DFT results

With PBE, we obtain for monoclinic Al₁₀P₈SbAs (Pm) a harmonic mean of the directional hole effective masses of 0.317 m_0.

With PBE, we obtain for rhombohedral magnesium zinc selenide (MgZnSe₂) (R3m) a volume per atom of 25 Å^3/atom.